First-principles data

crystal  space group  method  volume [Å³/atom]
rhombohedral LuLaPS  R3m, No. 160  rMS-RPBEl  23.4
tetragonal NiLaSb<sub>2</sub>  P4/nmm, No. 129  r2SCAN+SOC  24.6